Computed values

With r²SCAN on HSE06 geometries, we obtain for the carbon-oxygen pair (C_B–O_N) in boron nitride (BN) (#216) (charge -1, spin 1/2, about Cs symmetry, nucleus: B with 1 O at 1.52 Å, 2 N at 1.57 Å and 1 C at 1.58 Å, 1.58 Å from the atom with the most spin) (remark: in a test radical the isotropic part was over 25% off the all-electron value) an isotropic hyperfine parameter a for ¹¹B of -17.9 MHz and a dipolar hyperfine coupling T of ¹¹B (A∥ = a_iso + 2T) of -1.42 MHz.